1. CsAgCdTe₂ (space group Pnma): HSE06+D3 E_form -0.68 eV/atom
2. Ca5Ga2O3N2 (space group I4/mmm): r2SCAN G 69 GPa, Young's modulus (Y) 169 GPa
3. Lu₂GeO₅ (space group C2/c): Boltzmann equation in the hybrid HSE06 HSE06 BTE fraction of phonon thermal conductivity arising from intermode tunneling at 300 K 12.84 %, HSE06 anisotropy ratio (max/min) of the lattice thermal conductivity at 300 K 1.4, phonon thermal conductivity κ_ph at 300 K in the direction of poorest heat conduction, calculated with HSE06 2.67 W/m·K, mode-averaged phonon linewidth normalized by frequency at 300 K with the HSE06 hybrid functional 2.2 %, mean phonon thermal conductivity at 300 K from Boltzmann transport with the HSE06 hybrid functional 3.15 W/m·K
4. NiO (space group Fm3̄m): r²SCAN+U B_0 213 GPa [experiment: bulk modulus = 199 GPa (halite, static compression)]
5. FeTi₄Ge₂TaO₁₆ (space group C2/m): r²SCAN+U mass density 5.55 g/cc, formation energy with respect to competing phases 20 meV/atom
6. Zn3SiO5 (space group P21): r²SCAN, of the electrons alone, at long wavelengths refractive index anisotropy (Δn) 0.026, refractive index (RI) 1.790
7. Ti3Cu3O (space group Fd-3m): r2SCAN theoretical VBM–CBM gap 0.00 eV
8. epsilon-Ag3Sn (space group Pmmn): r²SCAN+rVV10 net magnetization 0.00 μB per atom
9. Sr₂Y₄Bi₃O₄Te (space group P4/mmm): r2SCAN lowest of the three principal plasma energies 0.01 eV, intermediate principal plasma energy normalized to the largest 1, fraction of incident solar radiation absorbed by a flat surface 50 %, daylight transmittance at a film thickness of 10 nm 86 %, −Re(ε)/Im(ε) at a wavelength of 633 nm 0.00, power reflection coefficient at 633 nm 45 %
10. FeBe2 (space group Fd-3m): PBEsol intrinsic (phonon-limited) resistivity along the easy transport direction at 300 K 6.95 uOhm cm, average transport spin polarization P (phonon scattering only) 65 %, magnitude of the average transport spin polarization (electron–phonon scattering only) 65 %, phonon-limited current spin polarization P, maximized over direction 65 %
11. BeGa2GeN4 (space group I-42m), temperature: 300: Boltzmann equation in r²SCAN directionally averaged lattice contribution to the thermal conductivity at 300 K (DFT, r2SCAN) 77.5 W/m·K, lowest principal lattice thermal conductivity at 300 K from the phonon Boltzmann equation with r2SCAN force constants 74.12 W/m·K, κ_L anisotropy (max/min) at 300 K from the r²SCAN phonon BTE 1.14, average phonon broadening relative to mode frequency at 300 K from the BTE with the r2SCAN functional 0.29 %, wave-like tunneling fraction of the lattice thermal conductivity at 300 K from the Boltzmann transport equation with r2SCAN 0.14 %
12. Cu₄Se₃S (space group P6₃/mmc), (101̄2) facet: r²SCAN+rVV10 surface energy per unit area 0.67 J/m2